Q: What does LAK on r2SCAN geometries give for a Zn atom (bonded to 4 O at 1.90 to 2.04 Å) in amorphous mixed oxide of indium, gallium and zinc in the atomic proportions 1:3:6 (melt-quench model no. 7, without defects) (remark: such values missed their lab check; a learned potential made the glass)?
A: The ⁶⁷Zn quadrupole coupling C_Q (eQV_zz/h) is 20.2 MHz.